DFT results

According to r2SCAN meta-GGA, FeCo$_5$Al$_6$As$_2$ in Cm has a net moment of 0.00 μB per atom.
At the r2SCAN+rVV10 level, NaPb2BiTeSe3 in Pmmm shows a net moment of 0.00 μB per atom.